DFT results

| Formula | Space group | System | Method | Local magnetic moment on W [Bohr magnetons] |
|---|---|---|---|---|
| cubic metallic rhodium | Fm-3m | W solute atom at the (111) surface, unreconstructed, with the B step (close-packed, with a triangular microfacet), on the vicinal (332) surface with terraces 12.3 Å wide, one W per 8.0 Å of step, with W in place of a top-layer Rh atom in the terrace's middle | LDA on rescaled PBEsol geometries | 0.0 |